Calculated properties

compound, space group, theory, remark, e14 component of the piezoelectric stress tensor [C m⁻²]
half-Heusler LiCdAs, F-43m, r²SCAN, signs depend on the cell's orientation, 0.01